DFT results

At the HSE06 ΔSCF on r²SCAN geometries level, an O atom (neighbours Zn at 1.92 Å (which has 3 O), Zn at 2.07 Å (5 O), In at 2.15 Å (5 O), In at 2.18 Å (4 O); 2.98 Å from the defect) at interstitial H (charge -1; as H on metal; nearest metals In at 1.7 Å, Ga at 3.1 Å, Ga at 3.5 Å, Zn at 3.7 Å and Ga at 3.7 Å) in amorphous InGaZnO$_{4}$ with a low mass density of 5.24 g cm⁻³ (remark: not checked against measurements; a learned potential made the glass; usually not the lowest form at this charge; without the cell's charged background, about 0.2 eV higher per unit of positive charge) shows a core-level O 1s binding-energy shift (relative to its element's mean in the defect-free film) of 0.26 eV.
According to HSE06 ΔSCF on r²SCAN+rVV10 geometries, an O atom (in a molecule with no bond to the surface; bonded to C; one of 2 alike) of intact adsorbed CoCp(CO)2 on SiO$_{2}$ (amorphous, 4.1 surface OH per nm²) (coverage 0.69 per nm²) (remark: not checked against measurements; one small patch, and a learned potential made the glass; the surface is metastable, as it has a lower form) has a core-level O 1s binding-energy shift (relative to O bonded to C in gaseous CoCp(CO)2) of -0.26 eV.